formula, space group, case, functional, remark, result
hydroxylated (0001) surface of α-Al₂O₃ with a bridging OH density of 15.3 nm⁻², -, "Al atom (in C2H6AlO; bonded to O and C, and to 2 O of the surface) of the adsorbed product of the step O-AlMe2* + H2O2 → O-AlMe(OMe)* + H2O (earlier: AlMe3 monomer binds at O-H and loses Me as CH4), coverage 0.73 per nm²", HSE06 ΔSCF on r2SCAN+rVV10 geometries, not checked against measurements; the product may have lower forms, ΔBE(Al 2p3/2) vs. Al bonded to 3 C in AlMe3(g) -1.87 eV
hexagonal vanadium aluminum carbide, #194, Cr_V, RPBE on r2SCAN geometries, not checked against measurements, dissolution energy of Cr with elemental bulk Cr and V as reference states 0.75 eV